When the (001) facet of Cr4 Li1 Se5 (I4/m, No. 87) is calculated with r2SCAN+rVV10, the vacuum work function is 4.37 eV. When the (01-12) surface of W2O3 (R-3c) is calculated with r²SCAN, the vacuum work function is 3.62 eV. When the (011) surface of AgAsS (Pnma) is calculated with r2SCAN+rVV10, the vacuum work function is 5.23 eV. We ran r²SCAN on the (041) facet of Al1 Li2 Pt5 (Pbam, No. 55) and found that its vacuum work function is 4.80 eV.